interface of Al0.75Ga0.25As0.4375Sb0.5625 with Al0.25Ga0.75As0.5Sb0.5, pseudomorphic on In0.1875Al0.8125As(001)
functional: HSE06 + spin-orbit coupling
band offset CBM(Al0.25Ga0.75As0.5Sb0.5) − CBM(Al0.75Ga0.25As0.4375Sb0.5625): 0.0374 eV
band offset VBM(Al0.75Ga0.25As0.4375Sb0.5625) − VBM(Al0.25Ga0.75As0.5Sb0.5): -0.161 eV
calculated Eg(Al0.75Ga0.25As0.4375Sb0.5625): 1.24 eV
calculated Eg(Al0.25Ga0.75As0.5Sb0.5): 1.12 eV

Pm-3n Nb3Te(111) on R-3 MgPSe3(0001)
functional: r²SCAN+rVV10
shortest distance across the interface: 2.53 Å
dipole-induced potential shift at the interface: -1.17 eV